tetragonal Ag4Au4Sn [No. 139] | DFT (r2SCAN) | Vzz(Ag): -1.93 ×10²¹ V/m² | asymmetry parameter of the electric field gradient at Ag: 0.91
orthorhombic Sc5ZrIr6 [No. 71] | DFT (r2SCAN) | Vzz(Zr): 1.18 ×10²¹ V/m² | asymmetry parameter of the electric field gradient at Zr: 0.34 | Zr quadrupolar coupling constant CQ (absolute value): 5.00 MHz | highest NQR transition frequency for Zr: 1.47 MHz
rhombohedral TiVF6 [No. 148] | r2SCAN+U | Vzz(Ti): -0.47 ×10²¹ V/m² | asymmetry parameter of the electric field gradient at Ti: 0.00 | Ti quadrupolar coupling constant CQ (absolute value): 2.79 MHz | highest NQR transition frequency for Ti: 0.598 MHz | Vzz(V): 0.149 ×10²¹ V/m² | asymmetry parameter of the electric field gradient at V: 0.00
tetragonal NbPd2Pt5 [No. 139] | DFT (r2SCAN) | Vzz(Nb): -2.35 ×10²¹ V/m² | asymmetry parameter of the electric field gradient at Nb: 0.00 | Nb quadrupolar coupling constant CQ (absolute value): 18.2 MHz | highest NQR transition frequency for Nb: 3.03 MHz | Vzz(Pd): 1.45 ×10²¹ V/m² | asymmetry parameter of the electric field gradient at Pd: 0.00
La3Pd2Sn2 [Pbcm] | DFT (r2SCAN) | Vzz(Pd): 19.3 ×10²¹ V/m² | asymmetry parameter of the electric field gradient at Pd: 0.08 | Pd quadrupolar coupling constant CQ (absolute value): 308 MHz | highest NQR transition frequency for Pd: 92.3 MHz
monoclinic Cu2Zn5Ga12 [No. 12] | DFT (r2SCAN) | Vzz(Cu): 0.52 ×10²¹ V/m² | asymmetry parameter of the electric field gradient at Cu: 0.90 | Cu quadrupolar coupling constant CQ (absolute value): 2.74 MHz | highest NQR transition frequency for Cu: 1.55 MHz
monoclinic C7H4FO5PZn2 [No. 14] | r2SCAN+rVV10 | Vzz(P): -2.87 ×10²¹ V/m² | asymmetry parameter of the electric field gradient at P: 0.77 | Vzz(F): -4.40 ×10²¹ V/m² | asymmetry parameter of the electric field gradient at F: 0.60
tetragonal Ba4BiSe2 [No. 141] | r2SCAN+rVV10 | Vzz(Ba): -2.20 ×10²¹ V/m² | asymmetry parameter of the electric field gradient at Ba: 0.49 | Ba quadrupolar coupling constant CQ (absolute value): 12.6 MHz | highest NQR transition frequency for Ba: 6.54 MHz | Vzz(Bi): 4.38 ×10²¹ V/m² | asymmetry parameter of the electric field gradient at Bi: 0.00